1. monoclinic Al2CCe2Ru2 (No. 12), uniaxially strained by -0.5% along [100]: DFT (PBEsol) net spin moment 0.12 Bohr magnetons per atom
2. orthorhombic C2FeSc (No. 38), +1.6% biaxial strain in (001), no Poisson relaxation: HSE06 hybrid DFT net spin moment 0.46 Bohr magnetons per atom
3. MnCoGe (P63/mmc), -1.5% uniaxial strain along [11-20]: SOGGA net spin moment 0.95 Bohr magnetons per atom; vs measured: unstrained MnCoGe (Ni2In type, P63/mmc): saturation moment per atom 0.92 μB (approximate)
4. VTe2 (Pnnm), on the lattice of MnTe2: DFT (PBEsol) net spin moment 0.00 Bohr magnetons per atom
5. hexagonal Au3V (No. 194): DFT-LDA net spin moment 0.00 Bohr magnetons per atom
6. trigonal Ba2CoO2S2Zn (No. 156), biaxial ε∥ = +3.6%, (0001) plane: HSE06 hybrid DFT net spin moment 0.38 Bohr magnetons per atom
7. monoclinic Ni2Pd (No. 10): r2SCAN meta-GGA net spin moment 0.65 Bohr magnetons per atom
8. hexagonal CrPt6W (No. 187): DFT (PBEsol) (remark: doubtful: two programs disagree under PBEsol) net spin moment 0.34 Bohr magnetons per atom
9. triclinic Te4Ti2V (No. 2), biaxial ε∥ = +2.4%, (001) plane: DFT (PBEsol) net spin moment 0.00 Bohr magnetons per atom
10. monoclinic GdNbO4 (No. 15), under uniaxial strain of +2% in the [010] direction, other dimensions fixed: r2SCAN meta-GGA net spin moment 1.17 Bohr magnetons per atom
11. RhMnNi2Se8 (C2/m): DFT-LDA (remark: not the ground state) net spin moment 0.21 Bohr magnetons per atom
12. Cu2NiO2 (C2/c), spins up-up-down-down: r2SCAN meta-GGA net spin moment 0.00 Bohr magnetons per atom
13. tetragonal Cr5Ir (No. 123), +3% biaxial strain in (001), no Poisson relaxation: OFR2 (remark: doubtful) net spin moment 0.41 Bohr magnetons per atom
14. monoclinic Te4V3 (No. 12): r2SCAN meta-GGA net spin moment 0.96 Bohr magnetons per atom
15. BaIrRhO6 (P-31m): DFT (PBEsol) net spin moment 0.01 Bohr magnetons per atom
16. monoclinic FeIO (No. 13): HSE06 hybrid DFT net spin moment 0.00 Bohr magnetons per atom
17. AlB2-type CrB2 (P6/mmm), +2% biaxial strain in the (0001) plane, other dimensions held: BLYP+SOC net spin moment 0.41 Bohr magnetons per atom
18. cubic Ba2FeO6Pb (No. 225): LDA+U+SOC (remark: not the ground state) net spin moment 0.40 Bohr magnetons per atom
19. MnRuCl6 (C2/m): HSE06 hybrid DFT net spin moment 0.87 Bohr magnetons per atom
20. USb (P63/mmc), started as NiAs type: MS0 net spin moment 1.41 Bohr magnetons per atom
21. monoclinic Co3Cu4Pt (No. 10): OFR2 net spin moment 0.68 Bohr magnetons per atom
22. FeZnPb2O6 (R3), on the lattice of FeZnSn2O6: r2SCAN meta-GGA net spin moment 0.40 Bohr magnetons per atom
23. C20H16Br4FeS8Se8 (P-1), -2.4% biaxial strain in the (010) plane, other dimensions held: DFT-LDA net spin moment 0.08 Bohr magnetons per atom
24. LaCoZn3 (Pm-3m), at 10 GPa: SCAN net spin moment 0.16 Bohr magnetons per atom